Calculated properties

Calculations on adsorbed CH<sub>2</sub>CC on Al/Rh-terminated RhAl(110) with rev-vdW-DF2 yield a shortest C–Rh bond length between adsorbate and surface of 1.98 angstrom, a shortest C–Al bond length between adsorbate and surface of 2.21 angstrom, a longest C-C bond length in the adsorbate of 1.41 angstrom and a carbon–hydrogen bond length in the adsorbate of 1.09 angstrom.

Calculations on cyclo-CCCH<sub>2</sub>CH<sub>2</sub>CCHCHCH<sub>2</sub>_ads at the Rh(211) surface with rev-vdW-DF2 yield a shortest C–Rh bond length between adsorbate and surface of 2.02 angstrom and a longest C-C bond length in the adsorbate of 1.57 angstrom.

Calculations on SiH<sub>2</sub>CH<sub>2</sub>CHCH<sub>2</sub> adsorption on Si-terminated MnP-type RhSi(011), axes ordered b < a < c with rev-vdW-DF2 yield a shortest C–Rh bond length between adsorbate and surface of 2.21 angstrom, a shortest C–Si bond length between adsorbate and surface of 1.92 angstrom, a shortest Si–Rh bond length between adsorbate and surface of 2.38 angstrom, a shortest H–Rh bond length between adsorbate and surface of 1.80 angstrom, a longest C-C bond length in the adsorbate of 1.53 angstrom and a carbon–silicon bond length in the adsorbate of 1.90 angstrom.